First-principles data

NbRu3O8 in C2/m (+2% biaxial strain in the (001) plane) was studied in SevenNet-l3i5 (machine-learned potential), where its mean atomic volume equals 11 Å3/atom.